Calculated properties

Compound & Space group & Case & Method & Remark & Result \\
\hline
OsTaO6 & Fm-3m & - & r2SCAN meta-GGA & - & bulk modulus B$_{0}$ 236 GPa \\
LuHfTaNbC$_{4}$ & P2/m & - & r2SCAN meta-GGA & - & cell volume per atom 12 Å^3/atom \\
NaAgAl$_{2}$Se$_{4}$ (101) & I$\bar{4}$ & against: water & r2SCAN+rVV10 & from the mean of two faces 1.0 eV apart & ionisation potential from a semi-local functional 5.75 eV; electron affinity (semilocal DFT) 3.48 eV \\
RaLa$_{2}$O$_{4}$ (101) & Pnma & - & r2SCAN meta-GGA & - & surface energy σ 0.9 J/m^2 \\
CsAlSnO$_{4}$ & P2$_{1}$ & neutral vacant O site & r2SCAN meta-GGA & - & total magnetic moment difference (cell with one vacancy minus perfect cell) 0.00 μ_B \\
ordered Ba$_{0.4375}$Sr$_{0.5625}$O$_{2}$ & P1 & - & r2SCAN meta-GGA & - & magnetization M 0.0 μB/atom \\
KPt2AgAu2 & Cmmm & - & r2SCAN meta-GGA & - & modulus of rigidity 31 GPa; Young's modulus E 82 GPa \\
Ge2Si & I4/mmm & (310) surface & r2SCAN meta-GGA & - & surface energy σ 1.0 J/m^2 \\
DyOF & F-43m & (110) surface & r2SCAN meta-GGA & 4f levels left out & ionization energy 5.6 eV \\
CsSc3Ru2Sn & I4/mmm & - & r2SCAN meta-GGA & - & cell volume per atom 30 Å^3/atom \\
MnAs2 & Pa-3 & (100) surface & r2SCAN meta-GGA & - & WF 5.1 eV \\
TiNbN$_{2}$ & R$\bar{3}$m & - & GGA-PBEsol & - & bulk modulus B$_{0}$ 318 GPa \\
ReIr4 & I4/m & dilute Cu solute & r2SCAN meta-GGA & - & solution enthalpy ΔH$_{sol}$ of copper 0.32 eV; heat of solution of copper at its solubility limit 0.32 eV; relaxation volume of the Cu solute -2.2 Å3; change in heat of solution ΔH$_{sol}$ on going from the elemental reference to saturation 0.00 eV \\
Pd8InB & P-3m1 & (0001) surface, slab: large & RPBE & - & ΔE_C (RPBE) 4.03 eV; energy of adsorption of CH$_{3}$ (GGA-RPBE) 1.01 eV; C adsorption energy minus CH$_{3}$ adsorption energy (RPBE) 3.02 eV \\
Th$_{3}$Au$_{4}$Sn$_{4}$ & I$\bar{4}$2m & - & r2SCAN meta-GGA & - & cell volume per atom 29 Å^3/atom \\
In$_{2}$Zr$_{8}$N$_{9}$ & R$\bar{3}$m & - & GGA-PBEsol & - & magnetization M 0.0 μB/atom \\